Ca2WO5 in #14; HSE06; calculated band gap: 4.24 eV